First-principles data

monoclinic HfO2, Nb(Hf)–V(O), charge -2, spin 1/2, on the O site with 4 Hf at a mean 2.20 Å, about C1 symmetry, nucleus: Nb with 6 O at 2.08 to 2.36 Å, part of the defect and with the most spin by HSE06 hybrid DFT (remark: transition-metal guests' couplings missed their lab check; the orbital term is left out, and may be large) -> anisotropic hyperfine constant b of ⁹³Nb (A∥ = a + 2b) -70.5 MHz
monoclinic ZrO2 [P21/c], Nb on Zr's site next to Sr on Zr's site, charge -2, spin 1/2, about C1 symmetry, nucleus: Nb with 7 O at 1.94 to 2.29 Å, part of the defect and with the most spin by r2SCAN on HSE06 geometries (remark: transition-metal guests' couplings missed their lab check; the orbital term is left out, and may be large; in a test radical the isotropic part was over 25% off the all-electron value) -> anisotropic hyperfine constant b of ⁹³Nb (A∥ = a + 2b) -86.5 MHz